Computed values

## MoAs (space group #187)
PET-OMAD-S (machine-learned potential) results
shear modulus (Hill average): 92.26 GPa
Young's modulus (Hill average): 237.5 GPa
elastic constant C11: 249.8 GPa
elastic constant C12: 109.1 GPa
elastic constant C13: 163.1 GPa
elastic constant C33: 373.6 GPa